Computed values

BeHgZn2S4 in R3m, -0.75% uniaxial strain along [1-100]
functional: DFT (r2SCAN)
mean ε$_{trans}$: 0.221 %